Task: estimate the DFT-LDA result for the (1 0 1) surface plane of tetragonal CrAl$_{4}$ in I4/m, no. 87 (12.1 Å slab).
Answer: net spin moment 0.13 Bohr magnetons per atom

Q: What does GGA-PBEsol give for trigonal Mn$_{2}$CoFe$_{3}$ in P$\bar{3}$m1, no. 164?
A: The net spin moment is 1.77 Bohr magnetons per atom.

Q: What does HSE give for a (0001)-oriented film of CoNi$_{3}$Cu$_{2}$ (thickness ~12 Å, Ru replacing the outermost Ni atoms) (remark: doubtful: the run may have ended in a false, metastable or unconverged electronic or spin state)?
A: The net spin moment is 0.61 Bohr magnetons per atom.

Q: What does r2SCAN+rVV10 give for tetragonal Fe$_{5}$CoNi$_{4}$ in P4/m, no. 83?
A: The net spin moment is 1.90 Bohr magnetons per atom.

Q: What does HSE give for the (0 1 0) surface plane of orthorhombic Rb$_{2}$TiF$_{5}$ in Immm, no. 71 (6.3 Å slab)?
A: The net spin moment is 0.12 Bohr magnetons per atom.

Q: What does r²SCAN give for the (1 1 0) surface plane of cubic Ra$_{2}$LaOsO$_{6}$ in Fm$\bar{3}$m, no. 225 (6.1 Å slab) (remark: not the ground state)?
A: The net spin moment is 0.30 Bohr magnetons per atom.

Task: estimate the GGA-PBEsol result for orthorhombic Ru$_{3}$Co$_{3}$Cu$_{2}$ in Pmm2, no. 25.
Answer: net spin moment 0.57 Bohr magnetons per atom

Q: What does r²SCAN give for a (110)-oriented film of Zr$_{2}$FeIn (~9 Å thick, indexed on the ordered crystal's axes)?
A: The net spin moment is 0.14 Bohr magnetons per atom.